Calculated properties

Ho2Au2Sn (space group P42/mnm) / DFT-r2SCAN / colour CIELAB (L*) 82 / colour CIELAB (a*) -1 / colour CIELAB (b*) 3 / colour CIELAB (C*) 3
IrRhY2Si4 (space group Amm2, #38) / DFT-r2SCAN / colour CIELAB (L*) 76 / colour CIELAB (a*) -1 / colour CIELAB (b*) 8 / colour CIELAB (C*) 8
TaCaGe3 (space group P63/mmc, #194) / DFT-r2SCAN / colour CIELAB (L*) 76 / colour CIELAB (a*) 3 / colour CIELAB (b*) 1 / colour CIELAB (C*) 3
Ca2Ni3Si5 (space group Ibam) / DFT-r2SCAN / colour CIELAB (L*) 72 / colour CIELAB (a*) 3 / colour CIELAB (b*) 3 / colour CIELAB (C*) 5